DFT results

| Compound | Symmetry | Case | Method | Remark | Result |
|---|---|---|---|---|---|
| IrB3 | P63/mmc | neutral B vacancy (6-fold site), 32-atom cell | optB88-vdW | - | density of states within about 0.4 eV of the Fermi level 0.375 states/eV per atom |
| CdZn2Se2Te | Cm | neutral selenium vacancy defect (VSe) (next to 1 Cd and 3 Zn), 36-atom cell, from the pure elements | r2SCAN+D4 | doubtful: it includes the strain energy of another functional's geometry | defect formation energy 3.54 eV |
| Cu3AgGe2S6 | P1 | - | HSE06 hybrid DFT | doubtful | computed band gap 0.62 eV |
| 3C-Ag | - | indium on a lattice site (InAg), 1 in 27 | r2SCAN+D3(BJ) | - | substitution energy -0.16 eV |
| InSnBi | P3m1 | neutral tin vacancy defect (VSn), 27-atom cell | DFT (PBEsol) | - | density of states within about 0.4 eV of the Fermi level 0.530 states/eV per atom |
| Cs2MgBr4 | I4/mmm | (100) slab, 13.4 Å film | HSE06 hybrid DFT | - | computed band gap 4.36 eV |
| CaMg5Ga2 | Immm | substitutional cadmium on the gallium site (CdGa), 1 in 6 | WC | - | density of states within about 0.4 eV of the Fermi level 0.351 states/eV per atom |
| MgLa9Sn2 | P4/mmm | neutral tin vacancy defect (VSn), 24-atom cell, from the pure elements | HSE06 hybrid DFT | doubtful: it includes the strain energy of another functional's geometry | defect formation energy 4.02 eV |